formula; symmetry; system; functional; net μ_spin per cell [μB]; maximum site-projected spin moment [μB]
monoclinic Mo2HfO8; C2/c; substitutional phosphorus on the oxygen site (PO) (3-fold site), substituted fraction x = 1/32; DFT (PBEsol); 1; 0.371